Calculated properties

| Formula | Symmetry | Method | Result |
|---|---|---|---|
| monoclinic ZnFe$_{3}$(P$_{2}$O$_{7}$)$_{2}$ | No. 14 | r2SCAN+U | mean Bader basin volume V$_{Bader}$ of Zn 10.2 Å3; mean Bader basin volume V$_{Bader}$ of Fe 9.7 Å3; mean Bader basin volume V$_{Bader}$ of P 2.8 Å3; mean Bader basin volume V$_{Bader}$ of O 13.4 Å3 |
| SrAg5Ga2 | Immm | DFT-r2SCAN | mean Bader basin volume V$_{Bader}$ of Sr 19.9 Å3; mean Bader basin volume V$_{Bader}$ of Ag 21.4 Å3; mean Bader basin volume V$_{Bader}$ of Ga 18.2 Å3 |